At the r²SCAN level, tetragonal AlHf2Mn (space group #123) shows a bulk modulus of 145 GPa.

At the r²SCAN level, γ-Li3PS4 shows a bulk modulus of 34 GPa.

According to r²SCAN, monoclinic Al3Ca2Pd2 (space group #12) has a bulk modulus of 69 GPa.

At the r²SCAN level, triclinic RhS10Ti5 (space group #2) shows a bulk modulus of 71 GPa.

At the r²SCAN level, monoclinic Ba5Ge2N6 (space group #15) shows a bulk modulus of 68 GPa.

At the r2SCAN+rVV10 level, monoclinic MoO3 (space group #7) shows a bulk modulus of 42 GPa.

According to r²SCAN, orthorhombic B2IrNb2 (space group #71) has a bulk modulus of 294 GPa.

At the r²SCAN level, triclinic H7K2O9P3 (space group #2) shows a bulk modulus of 19 GPa.